| crystal | case | method | remark | adsorption energy for molecular (undissociated) adsorption, negative if favourable [eV] |
|---|---|---|---|---|
| clean W(110) | Mo(CO)6 adsorbed on a full inhibitor layer of 1-octanethiol (bound by OctSH → C8H17S* + ½ H2; 6.1 per nm²), less one molecule per cell,, supercell area of 1.48 nm² | optB88-vdW//r2SCAN+rVV10 | not checked against measurements | -0.39 |
| H/O/TiN(111) with a full O layer on the next-layer N sites and an H:O ratio of 1:3, H sitting on O | dimethylbis(methylcyclopentadienyl)hafnium adsorbed, supercell area of 1.62 nm² | RPBE//r2SCAN+rVV10 | not checked against measurements | 0.23 |
| clean Ru(0001) | H2O adsorbed on a full inhibitor layer of methanesulfonic acid (bound by MeSO3H → CH3SO3* + ½ H2; 5.7 per nm²), supercell area of 1.57 nm² | optB88-vdW//r2SCAN+rVV10 | r2SCAN+rVV10 missed its lab check on layers' densities and losses; the reference surface relaxed to a lower form | -0.51 |
| amorphous SiO2 with 4.1 OH per nm² | tricarbonyl(trimethylenemethane)ruthenium adsorbed on a full inhibitor layer of (dimethylamino)dimethyl(octyl)silane (bound by SiMe2(nOct)(NMe2) + H* → SiC10H23* + C2H7N; 2.8 per nm²), 1.45 nm² cell | optB88-vdW//r2SCAN+rVV10 | not checked against measurements; one patch of a glass that a learned potential made; the slab has a lower form | -1.05 |